r2SCAN+rVV10 gives a Cr-on-Mn substitution in barium manganese fluoride (BaMnF4) [Cmc2_1, orthorhombic] (substitution level 1/4) (remark: not the ground state) a net μ_spin per cell of 19 μ_B and a maximum site-projected spin moment of 4.399 μ_B. rSCAN gives neutral Se on the Sn site in Pb2SnSeTe2 [P3m1, trigonal] (24-atom host supercell) a net μ_spin per cell of 1.992 μ_B and a maximum site-projected spin moment of 0.534 μ_B. TM predicts that a neutral vacancy on the H sublattice in Rb2KTeH [P4/mmm, tetragonal] (40-atom host supercell) has a net μ_spin per cell of 1 μ_B and a maximum site-projected spin moment of 0.021 μ_B. r2SCAN+rVV10 gives a neutral vacancy on the Al sublattice (site 6 of 6) in Al6PAs3Sb2 [P3m1, trigonal] (48-atom host supercell) (remark: doubtful) a net μ_spin per cell of 0.234 μ_B and a maximum site-projected spin moment of 0.048 μ_B.